* hexagonal lanthanum(III) oxide (P-3m1, no. 164), Vac_O center, charge -2, spin 1, on the O site with 4 La at a mean 2.39 Å, about C3v symmetry, nucleus: La with 7 O at 2.36 to 2.78 Å, 5.43 Å from the atom with the most spin, mean of 3 alike: DFT-HSE06 (remark: hardly checked against measurements for such a metal; the orbital term is left out, and may be large; the isotropic part lacks core polarization) isotropic ¹³⁹La hyperfine coupling a -7.77 MHz, axial ¹³⁹La hyperfine coupling b (A∥ = a + 2b) 1.13 MHz